First-principles data

LaIr$_3$Ni$_2$ (No. 191) by DFT (PBEsol) → elastic constant C33 370.7 GPa, elastic constant C44 101.2 GPa, Drude plasma energy (mean over directions) 4.719 eV, Drude plasma energy (in the basal plane) 4.909 eV, Drude plasma energy (along c) 4.314 eV, resistivity times mean free path, ρλ (mean over directions) 9.495 10⁻¹⁶ Ω m²
BaIn$_2$Ga$_2$ (No. 139) by DFT (PBEsol) → elastic constant C33 86.76 GPa, elastic constant C44 37.71 GPa, Poisson's ratio (Hill average) 0.240, longitudinal speed of sound in a polycrystal 3.623 km/s, transverse speed of sound in a polycrystal 2.120 km/s, elastic Debye temperature 239.1 K
LiCa2SbO (P4/mmm) by PBEsol+D3 → elastic constant C33 102.4 GPa, elastic constant C44 57.87 GPa, Poisson's ratio (Hill average) 0.179, longitudinal speed of sound in a polycrystal 5.853 km/s, transverse speed of sound in a polycrystal 3.661 km/s, elastic Debye temperature 449.6 K
rutile-type magnesium hydride, at 3 GPa by DFT (r2SCAN) → elastic constant C33 160.1 GPa, elastic constant C44 44.80 GPa, Poisson's ratio (Hill average) 0.242, longitudinal speed of sound in a polycrystal 8.760 km/s, transverse speed of sound in a polycrystal 5.109 km/s, elastic Debye temperature 797.7 K